rev-vdW-DF2 gives the band of the in-plane vibration of H bonded to three Cu (the higher in wavenumber of 2 such; one mode per cell) at the reacting site after the step aniline → NHPh* + H* (aniline dissociates at a bond to H) on clean Cu(111) (0.9 nm² cell) (remark: not checked against measurements; the product may have lower forms) an infrared intensity (per cell, field normal to the surface) of 0.1 km/mol.
PBEsol predicts that the band of the O-H stretch of hydrogen-bonded OH bonded to Si (the higher in wavenumber of 2 such; one mode per cell) at the reacting site after the step Hf-O-H* + GaMe3 → Hf-O-GaMe2* + CH4 (earlier: HfCl4 binds at O-H and loses Cl as HCl, then H2O replaces the grafted group's Cl with OH, releasing HCl (three times)) on hydroxylated (101) face of α-cristobalite SiO2 with 4.9 OH nm⁻² present as single silanols (1.6 nm² cell) (remark: not checked against measurements; the product may have lower forms; rough, from few k-points) has an infrared intensity (per cell, summed over both in-plane directions) of 1500 km/mol.
r²SCAN+rVV10 predicts that the band of the bend of OH bonded to two Zn (one mode per cell) at the reacting site before the step O-H* + MoO2Cl2 → O-MoO2Cl* + HCl on amorphous InGaZnO4 with a surface OH density of 6.9 nm⁻² (1.2 nm² cell) (remark: not checked against measurements; one small patch, and a learned potential made the glass) has an infrared intensity (per cell, field normal to the surface) of 1.8 km/mol.
r²SCAN+rVV10 gives the band of the rock of NH2 bonded to two Hf (2 modes per cell) at the reacting site after the step N-H* + HfCl4 → N-HfCl3* + HCl on aminated monoclinic HfO2(001) with 3.8 bridging NH2 and 3.8 bridging OH per nm² (1.1 nm² cell) (remark: not checked against measurements; the product may have lower forms; less sure, as it couples to atoms that were held) an infrared intensity (per cell, field normal to the surface) of 0.2 km/mol.
PBEsol predicts that the band of the C-C stretch of CH bonded to two C and Co (the lower in wavenumber of 2 such; one mode per cell) at the reacting site after the step CoCp(CO)2 → Co(C5H5)(CO)* + CO* on bare Rh(111) (1.0 nm² cell) (remark: not checked against measurements; the product may have lower forms) has an infrared intensity (per cell, field normal to the surface) of 0.6 km/mol.
PBEsol predicts that the band of the symmetric As-H stretch of AsH2 bonded to Si (one mode per cell) at the reacting site after the step AsH3(g) → AsH2* + H* (at an adatom and the nearest rest atom (bare Si and bare Si)) on clean Si(111)-2×2 with adatoms (1.5 nm² cell) (remark: not checked against measurements; the product may have lower forms) has an infrared intensity (per cell, field normal to the surface) of 1.1 km/mol.
PBEsol gives the band of the bend of SH bonded to Hf and Zn (the 2nd highest in wavenumber of 4 such; one mode per cell) at the reacting site after the step S-H* + HfCl4 → S-HfCl3* + HCl on zinc-blende ZnS(110), with one H2S for each top Zn, a third of them split into SH and H (1.2 nm² cell) (remark: not checked against measurements; the product may have lower forms; rough, from few k-points) an infrared intensity (per cell, summed over both in-plane directions) of 9.7 km/mol.
r²SCAN+rVV10 gives the band of the bend of NH bonded to two B and Si (mixed with the bend of NH bonded to two Si; the lower in wavenumber of 2 such; one mode per cell) at the reacting site after the step N-H* + B2H6 → N-B2H5* + H2 on β-phase Si3N4 (0001) surface with areal densities of 6.0 NH2/nm² and 6.0 NH/nm² (1.5 nm² cell) (remark: not checked against measurements; the product may have lower forms) an infrared intensity (per cell, field normal to the surface) of 6.5 km/mol.
PBEsol predicts that the band of the Si-Si stretch of SiH bonded to two Cl and Si (mixed with the symmetric Si-Cl stretch of Cl bonded to Si; motion of the slab's own bonds; one mode per cell) at the reacting site after the step SiH2Cl2(g) → SiHCl2* + H* (at the two atoms of one dimer (bare Si and bare Si)) on bare Si0.25Ge0.75(001)-2×1 (2.5 nm² cell) (remark: not checked against measurements; the product may have lower forms) has an infrared intensity (per cell, field normal to the surface) of 4.5 km/mol.
PBEsol gives the band of the antisymmetric deformation of CH3 bonded to three Mo (the higher in wavenumber of 2 such; one mode per cell) at the reacting site after the step AlMe2(OiPr) → AlMe(OiPr)* + Me* on clean Mo(110) (1.1 nm² cell) (remark: not checked against measurements; the product may have lower forms) an infrared intensity (per cell, field normal to the surface) of 0.0 km/mol.
PBEsol gives the band of the umbrella of SiH3 bonded to Si (2 modes per cell) at the reacting site after the step Si2H6(g) → SiH3* + SiH3* (at the two atoms of one dimer (bare Si and bare Si)) on otherwise H-covered Si0.75Ge0.25(001)-2×1 (2.4 nm² cell) (remark: not checked against measurements; the product may have lower forms) an infrared intensity (per cell, field normal to the surface) of 170 km/mol.
rev-vdW-DF2 gives the band of the C-C stretch of CH2 bonded to C and Ru (mixed with the umbrella of CH3 bonded to C; scissor of CH2 bonded to C and Ru; the higher in wavenumber of 2 such; one mode per cell) at the reacting site after the step Ru(dmbd)(CO)3 → Ru(dmbd)(CO)2* + CO (dmbd = 2,3-dimethylbutadiene) on hydroxylated α-Al2O3(0001), with 15.3 bridging OH per nm² (1.4 nm² cell) (remark: not checked against measurements; the product may have lower forms) an infrared intensity (per cell, field normal to the surface) of 0.0 km/mol.
rev-vdW-DF2 gives the band of the C-H stretch of CH3 bonded to C (the lower in wavenumber of 2 such; one mode per cell) at the reacting site after the step ZnEt2 → ZnEt* + Et* on ruthenium(0001) carrying a quarter monolayer of oxygen in hcp hollows, (2×2) (1.0 nm² cell) (remark: not checked against measurements; the product may have lower forms) an infrared intensity (per cell, field normal to the surface) of 11 km/mol.
PBEsol predicts that the band of the antisymmetric C-H stretch of CH3 bonded to Si (6 modes per cell) at the reacting site before the step Cl* + SiMe3* → SiMe3Cl (earlier: SiMe3Cl dissociates at its bond to Cl) on clean Ir(111) (1.0 nm² cell) (remark: not checked against measurements) has an infrared intensity (per cell, field normal to the surface) of 18 km/mol.
r²SCAN+rVV10 gives the band of the bend of CH bonded to two C (mixed with the C-C stretch of CH bonded to two C; the 4th highest in wavenumber of 6 such; one mode per cell) at the reacting site after the step RuCp2 → Ru(C5H5)* + C5H5* on bare Al(111) (1.1 nm² cell) (remark: not checked against measurements; the product may have lower forms) an infrared intensity (per cell, field normal to the surface) of 0.1 km/mol.
PBEsol gives the band of the skeletal bend at Sn bonded to six O (mixed with the Hf-O stretch of O bonded to Hf and three Sn; skeletal bend at Hf bonded to three Cl and three O; one mode per cell) at the reacting site after the step HfCl4 → HfCl3* + Cl* on bare rutile-type SnO2(110) (1.3 nm² cell) (remark: not checked against measurements; the product may have lower forms; less sure, as it couples to atoms that were held) an infrared intensity (per cell, field normal to the surface) of 4.9 km/mol.
PBEsol predicts that the band of the Al-O stretch of OH2 bonded to Al (mixed with the motion of the slab's own bonds; 3 modes per cell) on AlN(0001) slab with its topmost Al atoms present as 75% Al–OH and 25% Al–H2O (1.0 nm² cell) (remark: not checked against measurements; the slab has an unscreened polarization field; rough, from few k-points) has an infrared intensity (per cell, summed over both in-plane directions) of 39 km/mol.
PBEsol predicts that the band of the bend of OH bonded to Hf and two La (the highest in wavenumber of 4 such; one mode per cell) at the reacting site before the step O-HfCl3* + H2O → O-HfCl2(OH)* + HCl (earlier: HfCl4 binds at O-H and loses Cl as HCl) on La2O3(0001) (hexagonal, hydroxylated, 10.0 OH/nm²) (1.2 nm² cell) (remark: not checked against measurements; one of several forms of this termination; rough, from few k-points) has an infrared intensity (per cell, summed over both in-plane directions) of 280 km/mol.
r²SCAN+rVV10 predicts that the band of the twist of BH2 bonded to two Ge (mixed with the wag of H bonded to B and Ge; one mode per cell) at the reacting site after the step B2H6(g) → BH3* + BH3(g) (at the two atoms of one dimer (bare Ge and bare Ge)) on otherwise H-terminated Ge(001)-2×1 (2.6 nm² cell) (remark: not checked against measurements; the product may have lower forms) has an infrared intensity (per cell, field normal to the surface) of 0.0 km/mol.